Calculated properties

DFT-r2SCAN predicts that orthorhombic GeHfTa (space group Pnma) has a number of electrons in occupied 4p states per Ge atom of 3.1 and a germanium 4p band centre (filled states only, Fermi level at zero) of -3.28 eV. DFT-r2SCAN gives cubic GaMgSc2 (space group Fm-3m) a number of electrons in occupied 3d states per Sc atom of 2.0, a scandium 3d band centre (filled states only, Fermi level at zero) of -1.39 eV, a number of electrons in occupied 4s states per Ga atom of 1.3, a gallium 4s band centre (filled states only, Fermi level at zero) of -6.60 eV, a number of electrons in occupied 4p states per Ga atom of 3.1 and a gallium 4p band centre (filled states only, Fermi level at zero) of -2.28 eV. DFT-r2SCAN gives RhPd14Sn (space group Amm2) a number of electrons in occupied 4d states per Rh atom of 8.3, a rhodium 4d band centre (filled states only, Fermi level at zero) of -2.38 eV, a number of electrons in occupied 4d states per Pd atom of 9.3, a palladium 4d band centre (filled states only, Fermi level at zero) of -2.57 eV, a number of electrons in occupied 5s states per Sn atom of 1.3 and a tin 5s band centre (filled states only, Fermi level at zero) of -8.32 eV. DFT-r2SCAN gives monoclinic Cr32N3 (space group P2/m) a number of electrons in occupied 3d states per Cr atom of 5.0, a chromium 3d band centre (filled states only, Fermi level at zero) of -2.67 eV, a number of electrons in occupied 2p states per N atom of 4.2 and a nitrogen 2p band centre (filled states only, Fermi level at zero) of -6.56 eV. r2SCAN+rVV10 gives monoclinic BaIn2Te4Th (space group P2/m) a number of electrons in occupied 5p states per Ba atom of 6.0, a centroid of the occupied Ba 5p PDOS (E_VBM = 0) of -14.02 eV, a number of electrons in occupied 5s states per In atom of 1.9, a centroid of the occupied In 5s PDOS (E_VBM = 0) of -4.04 eV, a number of electrons in occupied 5p states per In atom of 1.1 and a number of electrons in occupied 6d states per Th atom of 2.5. DFT-r2SCAN predicts that orthorhombic C3ReY3 (space group Cmcm) has a number of electrons in occupied 4d states per Y atom of 1.9, a number of electrons in occupied 5d states per Re atom of 5.6, a number of electrons in occupied 2p states per C atom of 3.3 and a carbon 2p band centre (filled states only, Fermi level at zero) of -3.04 eV. DFT-r2SCAN gives tetragonal Ga3Ir4ScY2 (space group P-4m2) a number of electrons in occupied 4d states per Y atom of 1.8, an yttrium 4d band centre (filled states only, Fermi level at zero) of -2.77 eV, a number of electrons in occupied 3d states per Sc atom of 1.8, a scandium 3d band centre (filled states only, Fermi level at zero) of -2.48 eV, a number of electrons in occupied 5d states per Ir atom of 8.1 and an iridium 5d band centre (filled states only, Fermi level at zero) of -2.58 eV. DFT-r2SCAN gives tetragonal Al5Co4Ta (space group P4/mmm) a number of electrons in occupied 5d states per Ta atom of 4.2, a tantalum 5d band centre (filled states only, Fermi level at zero) of -2.42 eV, a number of electrons in occupied 3d states per Co atom of 8.1, a cobalt 3d band centre (filled states only, Fermi level at zero) of -1.98 eV, a number of electrons in occupied 3p states per Al atom of 2.3 and an aluminum 3p band centre (filled states only, Fermi level at zero) of -4.27 eV. r2SCAN+rVV10 predicts that orthorhombic Cl3InTl2 (space group Cmcm) has a number of electrons in occupied 3p states per Cl atom of 5.4 and a centroid of the occupied Cl 3p PDOS (E_VBM = 0) of -2.53 eV. DFT-r2SCAN gives Gd3Co2Ge3 (space group Cmcm) a number of electrons in occupied 4s states per Ge atom of 1.4, a germanium 4s band centre (filled states only, Fermi level at zero) of -8.71 eV, a number of electrons in occupied 4p states per Ge atom of 3.1 and a germanium 4p band centre (filled states only, Fermi level at zero) of -2.61 eV. DFT-r2SCAN predicts that Mg5Pd6Sb (space group Cmmm) has a number of electrons in occupied 4d states per Pd atom of 9.6, a palladium 4d band centre (filled states only, Fermi level at zero) of -3.28 eV, a number of electrons in occupied 5s states per Sb atom of 1.6, an antimony 5s band centre (filled states only, Fermi level at zero) of -10.32 eV, a number of electrons in occupied 5p states per Sb atom of 3.8 and an antimony 5p band centre (filled states only, Fermi level at zero) of -4.28 eV. DFT-r2SCAN gives tetragonal Ir4ScTi3 (space group P4/mmm) a number of electrons in occupied 3d states per Sc atom of 1.9, a scandium 3d band centre (filled states only, Fermi level at zero) of -3.01 eV, a number of electrons in occupied 3d states per Ti atom of 2.8, a titanium 3d band centre (filled states only, Fermi level at zero) of -3.05 eV, a number of electrons in occupied 5d states per Ir atom of 8.0 and an iridium 5d band centre (filled states only, Fermi level at zero) of -3.60 eV. DFT-r2SCAN gives hexagonal CoMg3Pd2Sn3 (space group P-62m) a number of electrons in occupied 3d states per Co atom of 8.1, a cobalt 3d band centre (filled states only, Fermi level at zero) of -1.83 eV, a number of electrons in occupied 4d states per Pd atom of 9.5, a palladium 4d band centre (filled states only, Fermi level at zero) of -3.31 eV, a number of electrons in occupied 5s states per Sn atom of 1.6 and a tin 5s band centre (filled states only, Fermi level at zero) of -7.69 eV. DFT-r2SCAN predicts that rhombohedral Ni3Sc (space group R-3m) has a number of electrons in occupied 3d states per Sc atom of 1.9, a scandium 3d band centre (filled states only, Fermi level at zero) of -2.45 eV, a number of electrons in occupied 3d states per Ni atom of 8.9 and a nickel 3d band centre (filled states only, Fermi level at zero) of -2.13 eV. DFT-r2SCAN gives tetragonal Ir2MgZr2 (space group P4/mbm) a number of electrons in occupied 4d states per Zr atom of 3.1, a zirconium 4d band centre (filled states only, Fermi level at zero) of -2.73 eV, a number of electrons in occupied 5d states per Ir atom of 8.1 and an iridium 5d band centre (filled states only, Fermi level at zero) of -3.00 eV. DFT-r2SCAN predicts that hexagonal C3CuHf4 (space group P63/mmc) has a number of electrons in occupied 5d states per Hf atom of 2.9, a number of electrons in occupied 3d states per Cu atom of 9.6, a copper 3d band centre (filled states only, Fermi level at zero) of -3.31 eV, a number of electrons in occupied 2p states per C atom of 3.3 and a carbon 2p band centre (filled states only, Fermi level at zero) of -3.24 eV.